formula & symmetry & system & functional & remark & result \\
\hline
BH$_2$F(ads) → BHF(ads) + H(ads) on the Mo(110) surface & - & - & r2SCAN+rVV10//rev-vdW-DF2 & not checked against measurements & reaction energy for separately adsorbed reactants and products -0.35 eV \\
YZn$_3$ & No. 62 & r2SCAN structure, axes b < a < c & PBEsol & - & Fermi velocity averaged over the Fermi surface 4.61 ×10⁵ m/s \\
monoclinic hafnium oxide & - & $\mathrm{H_{i}}$ defect, net spin 0 μB at charge +1 and 1 μB at charge 0, in a metastable form at charge 0 & HSE06 & one charge is never the lowest (negative U); from an extrapolated curve; such barriers missed their lab check, and real ones can be far lower & classical e⁻ capture barrier (CCD curve crossing, q$_{initial}$ = +1) 0.09 eV; ΔE$_b$ for e⁻ capture (Marcus), initial charge state +1 0.11 eV \\
gaseous GeCl2(OAc) & - & name: (acetato)dichlorogermanium & ωB97M-V//ωB97X-D3(BJ) & not checked against measurements & ionization energy (adiabatic) 7.16 eV \\
ScIrGe & No. 62 & r2SCAN structure, axes b < a < c & r2SCAN + spin-orbit coupling + Boltzmann transport with a constant mean free path & the same calculation in r2SCAN missed its lab check; the mean Hall coefficient's sign depends on the scattering that is assumed & ordinary R$_H$ at 295 K (H ∥ a, low-field limit, negative if electron-like) 19.0 ×10⁻¹⁰ m³/C; ordinary R$_H$ at 295 K (H ∥ b, low-field limit, negative if electron-like) -1.09 ×10⁻¹⁰ m³/C; low-field ordinary R$_H$ (295 K, H ∥ c) -26.9 ×10⁻¹⁰ m³/C; directional mean of the ordinary Hall coefficient for ω$_{cτ}$ ≪ 1 at 295 K (R$_H$ < 0 for electrons) -2.98 ×10⁻¹⁰ m³/C \\
CH$_3$CH$_2$CH$_2$C(ads) → CH$_3$CH$_2$CHC(ads) + H(ads) on the Ni(111) surface & - & - & optB88-vdW//rev-vdW-DF2 & not checked against measurements & reaction energy for separately adsorbed reactants and products 0.11 eV \\
6-cation-layer rutile (P42/mnm) GeO$_2$(101) slab in vacuum & - & at +2% biaxial strain, bare & r2SCAN+rVV10 & not checked against measurements & avg. bond length (cation layer no. 1 from the surface, top/bottom avg.) 1.833 Å; avg. bond length (cation layer no. 2 from the surface, top/bottom avg.) 1.903 Å; avg. bond length (cation layer no. 3 from the surface, top/bottom avg.) 1.901 Å \\
ZB gallium arsenide & - & $\mathrm{V_{Ga}}$–$\mathrm{V_{As}}$ complex, charge -1, spin 1/2, about Cs symmetry, nucleus: Ga with 4 As at 2.46 Å, 4.03 Å from the atom with the most spin, mean of 2 alike & PBEsol on HSE06 geometries & this charge is never the stable one; the isotropic part lacks core polarization & ⁶⁹Ga isotropic hyperfine coupling 66.2 MHz; anisotropic part (A∥ − a$_{iso}$)/2 of the ⁶⁹Ga hyperfine interaction 4.00 MHz \\
wurtzite Al$_{0.75}$Sc$_{0.25}$N doped with Hf (6.25% of cation sites), charge-compensated by cation vacancies (2.08% of cation sites) & - & stress-free, one quasi-random Al32Sc12Hf3N48 cell, uniform polarization reversal through the layered hexagonal structure & HSE06 on r2SCAN+rVV10 geometries & not checked against measurements & polarisation switching barrier 82.8 meV per formula unit \\
LuNiSn & No. 62 & r2SCAN structure, axes b < a < c & LAK + Boltzmann transport with a constant mean free path & the same calculation in r2SCAN missed its lab check & Hall carrier concentration n$_H$ at 295 K (from the magnitude of the mean R$_H$) 2.65 ×10²² cm⁻³; Hall mobility at 295 K normalized to a 1 nm mean free path 1.38 cm²/(V s) \\
gaseous Nb(OMe)2 & - & name: dimethoxoniobium & ωB97M-V//ωB97X-D3(BJ) & the doublet is spin-contaminated, so the true gap may differ much & ΔE$_{elec}$ (doublet − quartet) 0.44 eV \\
Si(110) surface with all other sites capped by H & - & band of the Si-H stretch of SiH2 bonded to two Si (2 modes per cell) at the reacting site after the step Si2H6(g) → Si2H5* + H* (at two bonded surface atoms (bare Si and bare Si)), 1.3 nm² cell & PBEsol & the product may have lower forms & harmonic vibrational frequency (intensity-weighted average) 2100 1/cm \\
La$_2$Zn$_{17}$ & No. 166 & r2SCAN structure & r2SCAN + Boltzmann transport with a constant relaxation time & this method missed its lab check on Hall coefficients for a constant mean free path & ordinary R$_H$ at 295 K (H ∥ a, low-field limit, negative if electron-like) 1.02 ×10⁻¹⁰ m³/C; low-field ordinary R$_H$ (295 K, H ∥ c) 4.71 ×10⁻¹⁰ m³/C; directional mean of the ordinary Hall coefficient for ω$_{cτ}$ ≪ 1 at 295 K (R$_H$ < 0 for electrons) 2.25 ×10⁻¹⁰ m³/C \\
Si-terminated IrSi(011) with one Ir atom 3.5 Å below the surface replaced by Mo & - & axes b < a < c & rev-vdW-DF2 & this method missed its lab check on pure metals & substitution energy of Mo for Ir relative to bulk Mo and bulk Ir 1.28 eV \\
hydroxylated monoclinic ZrO2(-111), with 4.5 bridging OH per nm² & - & etch step HBr(g) → Br (on 1 Zr) + H (on 1 O) (HBr splitting its H-Br bond, starting over Zr and O), 1.33 nm² cell & r2SCAN+rVV10 & - & ZPE correction to the reaction energy (separated reactants → product) 0.16 eV \\
the gas-phase dissociative electron attachment e⁻ + As(OMe) → As + OCH3⁻ & - & - & B2GP-PLYP-D3(BJ)//ωB97X-D3(BJ) & not checked against measurements & minimum energy thermochemically required for the reaction at 0 K 1.23 eV \\